| Compound | Symmetry | System | Functional | Exfoliation energy in HSE06+MBD [meV/Å²] |
|---|---|---|---|---|
| H2TeO4 | P21/c | scheme: MBD, parts: layers | HSE06+MBD (on r²SCAN+rVV10's structures) | 21.3 |